PBE0-D4//rev-vdW-DF2 gives gaseous TiC10H24N2O4 in the saturated vapor over solid Ti2(dmae)4(C2H4O2)2 (C2H4O2 has SMILES [O-]CC[O-]) (molecular crystal, space group P-1, 1 formula unit per primitive cell) (remark: the same calculation in rev-vdW-DF2 missed its lab check on differences between like compounds; melting and decomposition are ignored; this method overstates metal-organics' vapor pressures, on average over tenfold) a yi at T_sat(1 Torr) of 0.51.
rev-vdW-DF2 predicts that gaseous InC6H16NO in the saturated vapor over solid In2(C2H6NO)2(Et)4 (C2H6NO has SMILES NCC[O-]) (molecular crystal, space group P21/c, 2 formula units per primitive cell, hypothetical packing copied from the Al analogue) (remark: this method missed its lab check on differences between like compounds; melting and decomposition are ignored; this method overstates metal-organics' vapor pressures, on average over tenfold; this functional's sublimation energies depend on the pseudopotentials) has a yi at T_sat(1 Torr) of 0.0059.
r2SCAN-D4//rev-vdW-DF2 predicts that gaseous Hg2I4 in the saturated vapor over solid HgI2 (layered structure, space group I41/amd, 8 formula units per primitive cell) (remark: the same calculation in rev-vdW-DF2 missed its lab check on differences between like compounds; melting and decomposition are ignored) has a yi at T_sat(1 Torr) of 0.00012.
PBE0-D4//rev-vdW-DF2 predicts that gaseous InC13H27O2 in the saturated vapor over solid In2(C5H9O2)2(C4H9)4 (C5H9O2 has SMILES [O-]CC1CCCO1, C4H9 has SMILES [CH2-]C(C)C) (molecular crystal, space group P-1, 1 formula unit per primitive cell, hypothetical packing copied from the Al analogue) (remark: the same calculation in rev-vdW-DF2 missed its lab check on differences between like compounds; melting and decomposition are ignored; this method overstates metal-organics' vapor pressures, on average over tenfold) has a yi at T_sat(1 Torr) of 0.00029.